First-principles data

DFT-PBEsol predicts that In1 O4 Sc1 Zn1 (11-20) in R3m (5.1 Å thick film) has an electron affinity of 3.66 eV.
DFT-PBEsol predicts that a (0001)-oriented film of trisilicon tetranitride (~7 Å thick, outermost N replaced by Sb) has an electron affinity of 3.73 eV.
HSE06@PBE predicts that a sheet of Si2Ge2H (with Br for the outermost H) has an electron affinity of 4.62 eV.
DFT-PBE gives the (010) surface of HfZrO4 in P21/m (5.4 Å film) an electron affinity of 2.69 eV.
DFT-PBE gives a 2D sheet of In6 S5 Te1 (remark: doubtful) an electron affinity of 4.33 eV.
WC gives ordered Ga0.5In0.5As0.5Sb0.5 (11-20) in R3m (4.4 Å thick film) an electron affinity of 3.64 eV.
DFT (LDA) predicts that the (11-20) surface of MgZnO2 in P3m1 (8.2 Å film) has an electron affinity of 3.81 eV.
DFT (r2SCAN) predicts that a 2D sheet of Cl18 Pb2 Si1 Zn3 has an electron affinity of 6.22 eV.